DFT results

Crystal	Space group	Case	Theory	Remark	Work function [eV]	measured
Ti2CN	Pmmn	(100) surface, 6.0 Å film	GGA-PBEsol	-	3.7	-
tetragonal CuO (101) surface	P4₂/mmc	10.1 Å thick	GGA-PBE	-	5.5	CuO (C2/c): work function 5.34 eV (photoelectric threshold of semiconductor, surface possibly not fully clean)
SnSeTe	P3m1	(11-20) surface, 6.2 Å film	r2SCAN meta-GGA	-	5.0	-
tetragonal GaSb (100) surface	I4̄m2	8.3 Å thick	GGA-PBEsol	-	4.4	GaSb (F-43m): work function 4 eV (single crystal, (100) face, p-type)
Sb₄S₃Te₃	-	neutral Sb vacancy (next to 5 S and 1 Te) in a sheet, 20-atom supercell	GGA-PBEsol	doubtful	6.2	-
orthorhombic HfMoSi (001) surface	Pnma	8.1 Å thick	GGA-PBE	-	4.3	-
monoclinic Ni₂PdSb₄ (001) surface	C2/m	10.6 Å thick	GGA-PBE	-	4.5	-
dhcp Al (101̄0) surface	-	7.4 Å thick	DFT-LDA	-	4.0	Al (Fm-3m): work function 4.26 eV
orthorhombic FeSbAs (100) surface	Pmn2₁	7.6 Å thick	GGA-PBE	doubtful	4.4	-
monoclinic NbWS₃Se	C2/m	isolated sheet, 2-layer-thick film	vdW-DF2	-	6.2	-
ZrPt₂Se₃Te₃	-	substitutional Sb on the Se site (next to 2 Pt and 1 Zr) in a sheet, Sb doping level: 11.1%	r2SCAN meta-GGA	doubtful	4.8	-
theta-Al2Cu	I4/mcm	(101) surface, 5.6 Å film	WC	-	4.5	-
TaMoS4	-	P substituting for S (next to 1 Mo and 2 Ta) in a sheet, 6.25% P	optB86b-vdW	doubtful	6.1	-
C40 TaSi₂ (0001) surface	-	8.7 Å thick	r2SCAN meta-GGA	-	4.2	TaSi2 (P6222): work function 4.71 eV (298 K)
Pd3PtTe4	P-3m1	(10-10) surface, 7.2 Å film	r2SCAN meta-GGA	-	4.8	-
monoclinic Nb₂Mo₃ (100) surface	C2/m	13.0 Å thick	r2SCAN meta-GGA	-	4.0	-
ZrS₂	-	neutral S vacancy in a sheet, 36-atom supercell	GGA-PBEsol	-	5.2	-
PtTe	-	(101̄0)-cut slab, thickness ~7 Å, S replacing the outermost Te atoms	GGA-PBEsol	-	5.5	-
Ag	-	(001) film, about 12 Å thick	revPBE	-	4.1	-
Ru₂Ir	-	(0001)-cut slab, parent-cubic {111} orientation, thickness of about 13 Å, with replacement of the outermost ruthenium by silver	RPBE	-	4.6	-
PbGeSi4	P3m1	(11-20) surface, 6.1 Å film	r2SCAN meta-GGA	-	4.6	-
ZrGa3	-	(100) film, about 10 Å thick, with Si for the outermost Ga	DFT-LDA	-	4.6	-
HfTiSi4	P2/c	(001) surface, 12.1 Å film	GGA-PBEsol	-	4.7	-
monoclinic ZrSnS₂Se₂	Pm	isolated sheet, 1-layer	PBE+D3(BJ)	doubtful	5.9	-
orthorhombic VSi (010) surface	Amm2	6.0 Å thick	revPBE	-	3.9	-
orthorhombic Fe₂CoNi (001) surface	Cmcm	6.1 Å thick	r2SCAN meta-GGA	-	4.8	-
monoclinic CoGe (100) surface	C2/m	5.6 Å thick	r2SCAN meta-GGA	-	4.5	-
Fe2O3	R-3c	(0001) surface, 6.6 Å film	WC	-	3.8	Fe2O3 (α, R-3c): work function 5.4 eV (single crystal, (0001) face, polished and annealed)
ω-Hf (0001) surface	-	13.1 Å thick	revPBE	-	3.1	Hf (P63/mmc): work function 3.9 eV (commercially pure, 0.2-3% Zr)
SrBiS₂F	-	substitutional As on the S site (4-fold site) in a sheet, As doping level: 25%	GGA-PBEsol	doubtful	5.3	-
monoclinic Ni₂GeSi (001) surface	P2₁/m	17.3 Å thick	r2SCAN meta-GGA	-	4.6	-
GaSe	-	neutral Ga antisite on the Se site in a sheet, 36-atom supercell	GGA-PBE	doubtful	4.8	-